Computed values

compound; symmetry; case; functional; lattice parameter a [Å]; average distance from the dopant site to its 12 nearest neighbors [Å]; volume change per atom [%]
copper; Fm-3m; substitutional Li dopant (Li_Cu), 1 in 27; DFT-PBEsol; 3.567; 2.524; 0.013